HSE06 hybrid DFT gives a (001) film of MgRuO$_4$ (thickness: approx. 10 Å, indexing: ordered cell, substitution: Se for outermost O) a largest spin moment on one atom of 1.457 μB.